Computed values

According to LAK on r2SCAN geometries, an In atom (bonded to 5 O; 3.82 Å from the defect) at an O vacancy (charge 0; the missing O was bonded to 2 In and 2 Zn; nearest metals In at 1.9 Å, In at 1.9 Å, Zn at 2.2 Å, Zn at 2.3 Å and Ga at 3.4 Å) in amorphous phase of InGaZnO<sub>4</sub> (3 K/ps quench) (remark: such values missed their lab check, which had only other elements; a learned potential made the glass) has a quadrupole coupling C_Q of ¹¹⁵In of -252 MHz.
At the HSE06 on r2SCAN geometries level, an In atom (bonded to 6 O; to 5 O without the defect; 3.89 Å from the defect) at interstitial H (charge -1; as H on metal; nearest metals Ga at 1.6 Å, Ga at 1.9 Å, Zn at 3.1 Å, In at 3.1 Å and Ga at 3.4 Å) in amorphous InGaZnO_x (In/Ga/Zn molar ratio 2/1/2) (remark: such values missed their lab check, which had only other elements; a learned potential made the glass; usually not the lowest form at this charge; includes a lasting rearrangement of the glass) shows a quadrupole coupling C_Q of ¹¹⁵In of -152 MHz.
According to LAK on r2SCAN geometries, an In atom (bonded to 5 O at 2.09 to 2.21 Å) in amorphous indium gallium oxide with an atomic In:Ga ratio of 1:2 (defect-free, quenched sample 5) (remark: such values missed their lab check, which had only other elements; a learned potential made the glass) has a quadrupole coupling C_Q of ¹¹⁵In of 332 MHz.
At the r2SCAN with semicore states level, an In atom (bonded to 6 O at 2.08 to 2.36 Å) (the higher in coupling of 2 such) in amorphous indium gallium oxide with an atomic In:Ga ratio of 2:1 (defect-free, quenched sample 4) (remark: such values missed their lab check, which had only other elements; a learned potential made the glass; the sign means little, as η is near 1) shows a quadrupole coupling C_Q of ¹¹⁵In of 151 MHz.
According to LAK on r2SCAN geometries, an In atom (with a share of the trapped electrons; neighbours O at 2.09, 2.24, 2.32, 2.36 and 2.43 Å; nearest metal Ga at 2.66 Å; 1.85 Å from the defect) at an O vacancy (charge 0; the missing O was bonded to 2 In and 2 Ga; nearest metals Ga at 1.6 Å, In at 1.8 Å, In at 2.5 Å, Ga at 2.8 Å and Zn at 2.9 Å) in amorphous InGaZnO_x (In/Ga/Zn molar ratio 2/3/1) (remark: such values missed their lab check, which had only other elements; a learned potential made the glass) has a quadrupole coupling C_Q of ¹¹⁵In of -325 MHz and a field-gradient asymmetry η of 0.49.
According to r²SCAN, an In atom (bonded to 6 O; 2.91 Å from the defect) (the lower in coupling of 2 such) at interstitial H (charge +1; as a hydroxyl; nearest metals Ga at 2.4 Å, In at 2.6 Å, Ga at 2.6 Å, In at 2.9 Å and In at 2.9 Å) in amorphous In-Ga-Zn oxide (In:Ga:Zn = 3:1:1) (remark: such values missed their lab check, which had only other elements; a learned potential made the glass) has a quadrupole coupling C_Q of ¹¹⁵In of -280 MHz and a field-gradient asymmetry η of 0.32.
According to HSE06 on r2SCAN geometries, an In atom (bonded to 6 O; 3.08 Å from the defect) at interstitial H (charge -1; as H on metal; nearest metals In at 1.9 Å, In at 2.2 Å, In at 2.7 Å, In at 2.8 Å and Ga at 2.9 Å) in amorphous InGaZnO_x (In/Ga/Zn molar ratio 3/2/1) (remark: such values missed their lab check, which had only other elements; a learned potential made the glass; usually not the lowest form at this charge) has a quadrupole coupling C_Q of ¹¹⁵In of 177 MHz.
At the HSE06 on r2SCAN geometries level, an In atom (bonded to 5 O and 1 H; to 6 O without the defect; 2.06 Å from the defect) at an O vacancy holding two H (charge +2; as one H on metal and a hydroxyl; the missing O was bonded to 3 In and 1 Zn; nearest metals In at 2.1 Å, In at 2.3 Å, Zn at 2.3 Å, In at 2.6 Å and Ga at 3.3 Å) in amorphous InGaZnO_x (In/Ga/Zn molar ratio 4/1/1) (remark: such values missed their lab check, which had only other elements; a learned potential made the glass) shows a quadrupole coupling C_Q of ¹¹⁵In of 147 MHz.